First-principles data

formula & symmetry & system & theory & remark & result \\
\hline
BiO(NO3) & Pcca & self-trapped hole & r2SCAN+rVV10 & - & trapping energy E_trap 0.80 eV; trap level above the valence band edge 1.80 eV; structural distortion energy ΔE_dist 1.00 eV; migration barrier 0.13 eV \\
AgCuAl2Se4 & I-42m & self-trapped hole polaron & r²SCAN & no self-trapped carrier was found & trapping energy E_trap 0.00 eV \\
Pb3O4 & P42/mbc & self-trapped hole & r²SCAN & no self-trapped carrier was found & trapping energy E_trap 0.00 eV \\
AgCu3O2 & R-3m & self-trapped electron & r²SCAN & no self-trapped carrier was found & trapping energy E_trap 0.00 eV \\